{"formula": "AlSb (aluminum antimonide)", "sg": "F-43m, #216", "case": "Sb-site Te at the 30° Al-core Shockley partial, Burgers vector 1/6⟨112⟩, line along ⟨110⟩, glide plane (111), core structure: glide set, with its core atoms paired along the line, one defect per 17.5 Å of line", "xc": "r²SCAN", "distance from Te to its nearest atom (at the core, charge +1) [Å]": 2.72, "Löwdin charge of Te (at the core, charge +1) [e]": 0.13, "distance of its best site from the core's centre (charge +1) [Å]": 3.1, "excess Voronoi volume of its best site in the clean core (charge +1) [%]": -0.2}